First-principles data

## rock-salt InSe (Fm-3m), Ca substituting for In, 1 in 16
r²SCAN+SOC results
substitutional energy: -3.1 eV

## Sc₃GeS₂ (P-3m1, no. 164), cobalt substituting for germanium (Co_Ge), 1/4 substitution
DFT (r2SCAN) results
substitutional energy: 2.6 eV

## zirconium titanium nitride Zr₃TiN₄ (P-1, no. 2), oxygen substituting for nitrogen (O_N) (next to 1 Ti and 5 Zr), 1/16 substitution
SevenNet-l3i5 (machine-learned potential) results
substitutional energy: -1.5 eV

## tantalum niobium carbide Ta₇NbC₄ (P3m1, no. 156), germanium substituting for carbon (Ge_C) (site 4 of 4), 1/16 substitution
MACE-MPA-0 (machine-learned potential) results
substitutional energy: 4.6 eV